Simulation summary

r2SCAN+rVV10 gives Ga$_2$AsP (100) [zincblende (110)] on top of KNO$_3$ (11$\bar{2}$0) a work of separation of 0.33 J m⁻², a minimum interfacial distance of 2.15 Å and a dipole-induced potential shift at the interface of 1.47 eV.

r2SCAN+rVV10 predicts that AlAs (110) on a CdSnP$_2$ (110) substrate, fit 4 (remark: this method missed its lab check) has a VBO (AlAs relative to CdSnP$_2$) of -0.32 eV and a CBO (AlAs relative to CdSnP$_2$) of 0.52 eV.